Calculated properties

## OH-covered amorphous SiO₂ (4.1 nm⁻²), etch step (*O)3Si(OH) + HF(g) + HF(g) → (*O)2SiF(OH) + *OH + HF(g) (HF breaking the Si-O back bond, with a second HF as the proton's relay), at a site where one Si atom starts bonded to O at 1.59, O at 1.61, O at 1.64, O at 1.65 Å, 1.45 nm² cell
r2SCAN+rVV10 results
remark: one patch of a glass that a learned potential made; one site of one small amorphous model; the saddle covers only part of the step; the surface is metastable, as it has a lower form
Bader charge on the reacting Si atom in the transition state: 3.34 e
Bader charge on the reacting O atom in the transition state: -1.60 e